DFT results

Calculations on Ca1 In2 O4 (Pnma, #62) with HSE06 yield a net magnetic moment μ of 0.00 μB/atom.

With r2SCAN+rVV10, we obtain for Y4BiTe7 (P-4m2) a net magnetic moment μ of 0.00 μB/atom.

Calculations on Ac3 S4 (Cmmm, #65) with r2SCAN yield a net magnetic moment μ of 0.00 μB/atom.

With r2SCAN+rVV10, we obtain for Pt1 Sb2 Sr1 (Cmcm, #63) a net magnetic moment μ of 0.00 μB/atom.

Calculations on Ca2 La3 N4 (C2/m, #12) with optB86b-vdW (remark: the magnetic order is undecided) yield a net magnetic moment μ of 0.07 μB/atom.

Calculations on Ag10 Al2 Ca1 (Fmmm, #69) with r2SCAN yield a net magnetic moment μ of 0.00 μB/atom.

With r2SCAN, we obtain for N1 O1 Ti3 (C2/m, #12) a net magnetic moment μ of 0.00 μB/atom.

With r2SCAN, we obtain for As2 O6 Pb1 (P-31m, #162) a net magnetic moment μ of 0.00 μB/atom.